Simulation summary

Cd$_{3}$F$_{2}$Br$_{3}$Cl in Fmm2, orthorhombic | PBE | mean distance from Cl to its 3 nearest neighbours: 2.680 Å